formula  symmetry  system  method  result
monoclinic Ge5SSeTe3  Cm  ε_[010] = +3%, uniaxial  r2SCAN  energy relative to the unstrained structure 4.666 meV per atom; σ_uniaxial (tensile > 0) 1.960 GPa
CuAu-ordered GaAlN2  -  at p = 12 GPa  PBEsol  mass density 5.011 g/cm3; average nearest-neighbor distance 1.874 Å; minimum nearest-neighbour distance for Ga 1.912 Å
trigonal KMgNiO6I  P312  (0001)-plane biaxial strain: +2.4%  PBEsol+U  net magnetization 0.20 μB/atom
trigonal Hf2CrN3  P-3m1  (0001)-plane biaxial strain: +1.5%  PBE+rVV10L  mean atomic volume 10.8 Å³/atom
Tl2ClI  Amm2  -4.5% uniaxial strain along [100]  PBEsol  direction-averaged hole mass mh (harmonic mean) 0.336 mₑ; energy relative to the unstrained structure 2.684 meV per atom; σ_uniaxial (tensile > 0) -0.554 GPa
tetragonal lanthanum oxide fluoride  -  ε_[110] = -2.4%, uniaxial  PBEsol  mean transverse normal strain 0.615 %
ilmenite magnesium metastannate  -  -  PBE  lowest zone-centre optic mode frequency (negative when imaginary) 147.6 cm⁻¹
trigonal HfTiVN3  P3m1  -  PBE  E_f -1.45 eV per atom
monoclinic HfSnS4  C2/m  ε_[001] = -1.2%, uniaxial  PBE+D3(BJ)  mean atomic volume 22.2 Å³/atom
AlInAsSb  Pmm2  -  r2SCAN  calculated band-gap energy 0.60 eV
germanium(II) selenide (GeSe)  -  isolated sheet  r2SCAN  electron affinity 3.35 eV
14H-carborundum  -  ε_[1-100] = -1.6%, uniaxial  r2SCAN  mean transverse normal strain 0.227 %